Q: What does PET-OMat-S (machine-learned potential) give for Ga on the Zn site in CaZnIn [P31m] (1 in 9)?
A: The substitution energy E_sub is -0.21 eV.

Task: estimate the r2SCAN+D3(BJ) result for Br on the Se site (6-fold site) in As₈Se₃ [R3̄m] (1 in 12) (remark: doubtful: this method may have relaxed the cell to another structure than the given one).
Answer: substitution energy E_sub 0.03 eV

Task: estimate the GGA-PBEsol result for P on the N site in calcium nickel nitride [P4₂/mmc] (1 in 8).
Answer: substitution energy E_sub 1.70 eV

Task: estimate the DFT-LDA result for O on the N site (site 3 of 3) in Sc₃Al₂N₅ [R3̄m] (1 in 20) (remark: doubtful: it includes the strain energy of another functional's geometry).
Answer: substitution energy E_sub -2.75 eV

Task: estimate the optB88-vdW result for Au on the Ti site in Cu3Au-type TiPt₃ (1 in 8) (remark: doubtful: it includes the strain energy of another functional's geometry).
Answer: substitution energy E_sub 2.62 eV

Q: What does GGA-PBEsol give for Br on the S site in Ag₂HgSiSSe₃ [Cm] (1 in 4)?
A: The substitution energy E_sub is 0.41 eV.

Q: What does vdW-DF-C09 give for Pb on the In site (next to 4 In and 2 Se) in indium(I) selenide [C2/m] (1 in 16) (remark: doubtful: it includes the strain energy of another functional's geometry)?
A: The substitution energy E_sub is 0.35 eV.

Task: estimate the HSE result for Nb substituting for Si in Heusler MnCo2Si [Fm-3m] (1 in 8).
Answer: substitution energy E_sub 1.07 eV

Task: estimate the r2SCAN+D3(BJ) result for Bi on the As site in Sb₂AsS₂ [C2/m] (1 in 6).
Answer: substitution energy E_sub 0.27 eV

Task: estimate the HSE result for Hg substituting for Al (site 3 of 3) in InGaAl3Sb5 [P1] (1 in 9) (remark: doubtful: it includes the strain energy of another functional's geometry).
Answer: substitution energy E_sub 1.27 eV

Task: estimate the r²SCAN result for Cl on the Te site in kesterite Cu₂ZnGeTe₄ (1 in 16).
Answer: substitution energy E_sub -0.28 eV

Task: estimate the rVV10 result for As substituting for S (site 5 of 5) in Hf2Zr2S5Se3 [P3m1] (1 in 15) (remark: doubtful).
Answer: substitution energy E_sub 2.86 eV

Task: estimate the r²SCAN result for In on the Zn site (4-fold site) in Ba₂MgZn₃Si₄ [P4̄m2] (1 in 12).
Answer: substitution energy E_sub -0.27 eV

Q: What does r²SCAN give for Mg substituting for Mo in TaMoN [P4/nmm] (1 in 8)?
A: The substitution energy E_sub is 1.75 eV.

Q: What does TM give for Cd on the Pd site in TiPt₉Pd₂ [P4/mmm] (1 in 4) (remark: doubtful: it includes the strain energy of another functional's geometry)?
A: The substitution energy E_sub is -0.64 eV.

Q: What does r2SCAN+rVV10 give for B on the O site (site 1 of 2) in CaNi₄O₈ [R3̄m] (1 in 16)?
A: The substitution energy E_sub is 1.30 eV.

Task: estimate the GGA-PBEsol result for Pd substituting for Ru in Ru3Sn7 [Im-3m] (1 in 12).
Answer: substitution energy E_sub -0.90 eV

Q: What does GGA-PBEsol give for Mn substituting for Cu (next to 8 Cu and 4 Ni) in NiCu3 [P4/mmm] (1 in 24)?
A: The substitution energy E_sub is 0.05 eV.

Task: estimate the MACE-MPA-0 (machine-learned potential) result for Ga on the Zr site in Hf₂Zr₂VS₁₀ [C2/m] (1 in 4) (remark: doubtful: it includes the strain energy of another functional's geometry).
Answer: substitution energy E_sub 3.78 eV

Task: estimate the r²SCAN result for Au at a substitutional site in alpha-titanium [P6₃/mmc] (1 in 36).
Answer: substitution energy E_sub -0.81 eV

Task: estimate the r²SCAN result for Au on the Pt site in MgLaPt [P4/nmm] (1 in 8).
Answer: substitution energy E_sub 0.84 eV

Task: estimate the OFR2 result for Ru on the Sn site in kesterite-type CZTSe (1 in 4) (remark: doubtful: it includes the strain energy of another functional's geometry).
Answer: substitution energy E_sub 1.54 eV

Q: What does HSE give for Ba substituting for La in SrLa2S2F4 [I4/mmm] (1 in 10) (remark: doubtful: it includes the strain energy of another functional's geometry)?
A: The substitution energy E_sub is 3.18 eV.

Task: estimate the r2SCAN+rVV10 result for Sb on the Ti site in strontium titanate [Imma] (1 in 6).
Answer: substitution energy E_sub 6.46 eV